Simulation summary

## orthorhombic Ga5Ni2La in Immm
r²SCAN results
Θ_D (elastic): 353.0 K

## orthorhombic Ga8Zn4Mn in Immm
MACE-MPA-0 (machine-learned potential) results
Θ_D (elastic): 216.4 K

## SrCrMn2F8 in Cmmm
PBEsol results
remark: not the ground state
Θ_D (elastic): 313.9 K

## rhombohedral Ga4InAsSb4 in R3m
PBEsol results
Θ_D (elastic): 244.0 K

## tetragonal Rh2Ti2AsP in P-4m2
HSE06 results
Θ_D (elastic): 411.3 K

## Mg4Se3S in P-43m
PBEsol results
Θ_D (elastic): 260.6 K

## tetragonal MgRbSb in P4/nmm
PBEsol results
Θ_D (elastic): 195.2 K

## triclinic InAuTe4 in P-1
PBEsol results
Θ_D (elastic): 167.8 K

## orthorhombic Pt4Ti3Si4 in Immm
PET-OMat-S (machine-learned potential) results
Θ_D (elastic): 351.3 K

## orthorhombic Au5Hf in Cmmm
PBEsol results
Θ_D (elastic): 180.8 K

## Ca8PtIn2 in C2/m
PBEsol results
Θ_D (elastic): 215.5 K

## rhombohedral Nb2LiKO6 in R3
SevenNet-0 (machine-learned potential) results
Θ_D (elastic): 324.7 K

## monoclinic Sr6Si2SO in C2/m
PBEsol results
Θ_D (elastic): 245.2 K

## tetragonal AgK4Cl5 in I4
PBEsol results
Θ_D (elastic): 194.8 K

## La3Pt3P2 in Cmcm
PBEsol results
Θ_D (elastic): 224.5 K

## monoclinic SnBi2FeO6 in P21/c
PBEsol results
Θ_D (elastic): 344.4 K

## orthorhombic Pd3LaGe in Imma
r²SCAN results
Θ_D (elastic): 221.7 K

## monoclinic Sr2BaTe2S in C2/c
HSE06 results
Θ_D (elastic): 221.1 K

## Ba2SrCaO4 in P4/mmm
LDA results
Θ_D (elastic): 397.8 K

## monoclinic PtSr2I in P21/m
PBEsol results
Θ_D (elastic): 169.2 K

## orthorhombic ZnY3 in Cmmm
r²SCAN results
Θ_D (elastic): 253.3 K

## monoclinic Sc3SiSe in P21/m
PBEsol results
Θ_D (elastic): 393.6 K

## orthorhombic Fe4La2AsPN2 in Amm2
MACE-MPA-0 (machine-learned potential) results
Θ_D (elastic): 355.7 K

## orthorhombic Ni3Pt2GeSi3 in Amm2
PET-OMat-S (machine-learned potential) results
Θ_D (elastic): 243.4 K

## BeOsSi in I4mm
PBEsol results
Θ_D (elastic): 621.5 K

## tetragonal Cu2MgSiSe4 in I-42m
PBEsol results
Θ_D (elastic): 270.0 K

## cubic Rh4Ti4AsP3 in P-43m
HSE06 results
Θ_D (elastic): 425.1 K

## cubic RuMnCrSb in F-43m
PBEsol results
remark: doubtful
Θ_D (elastic): 411.6 K

## Ba6Se5 in C2/m
PET-OMAD-S (machine-learned potential) results
Θ_D (elastic): 188.0 K

## triclinic Ga3InSe4Te4 in P1
PET-MAD-S 1.6+D3(BJ) (machine-learned potential) results
Θ_D (elastic): 188.3 K

## Ta2Nb in I4/mmm
PBEsol results
Θ_D (elastic): 268.4 K

## tetragonal OsRbCsO4 in I-4
LDA results
Θ_D (elastic): 82.44 K